First-principles data

HSE06+D3 run on rutile MnF2 (P42/mnm) (remark: D3 may have made this false; the highest polar mode's) finished: transverse optical phonon frequency at the Γ point = 366 cm^-1
BLYP run on rock-salt potassium chloride (Fm-3m, No. 225) finished: transverse optical phonon frequency at the Γ point = 118 cm^-1; vs measured: zone-centre TO phonon 141 cm⁻¹ (NaCl structure, 300 K, inelastic neutron scattering)
B3LYP run on rock-salt silver(I) fluoride (Fm-3m, No. 225) finished: transverse optical phonon frequency at the Γ point = 148 cm^-1; vs measured: zone-centre TO phonon 176 cm⁻¹ (low temperature)
RPBE run on cubic BaZrO3 (Pm-3m) (remark: the highest polar mode's) finished: transverse optical phonon frequency at the Γ point = 447 cm^-1
r²SCANh run on rock-salt calcium selenide finished: transverse optical phonon frequency at the Γ point = 181 cm^-1; vs measured: zone-centre TO phonon 168 cm⁻¹
BLYP run on wurtzite gallium nitride (remark: the highest polar mode's) finished: transverse optical phonon frequency at the Γ point = 505 cm^-1; vs measured: zone-centre TO phonon 559 cm⁻¹ (wurtzite, E1)
r²SCAN+D3 run on K3GdF6 (P21/c, No. 14) (remark: the highest polar mode's) finished: transverse optical phonon frequency at the Γ point = 383 cm^-1
r²SCAN+U run on rock-salt TmTe (Fm-3m), 4f electrons in the valence finished: transverse optical phonon frequency at the Γ point = 107 cm^-1; vs measured: zone-centre TO phonon 115 cm⁻¹ (IR reflectivity)
BLYP run on potassium lead chloride (P21/c, No. 14) (remark: the highest polar mode's) finished: transverse optical phonon frequency at the Γ point = 201 cm^-1
r²SCAN+rVV10 run on 1T-zirconium disulfide (remark: the highest polar mode's) finished: transverse optical phonon frequency at the Γ point = 328 cm^-1
BLYP run on kyawthuite (bismuth antimonate) (remark: the highest polar mode's) finished: transverse optical phonon frequency at the Γ point = 617 cm^-1
PBE0 run on NaCl-type ytterbium monosulfide finished: transverse optical phonon frequency at the Γ point = 185 cm^-1; vs measured: zone-centre TO phonon 203 cm⁻¹ (77 K, IR)